Computed values

RbSc₂F₇ (Cmmm) was studied in DFT-PBEsol, where its volume equals 14.2 Å³ per atom.
Al₂Ga₂N₃P (Cm) was studied in DFT-HSE06, where its volume equals 12.9 Å³ per atom.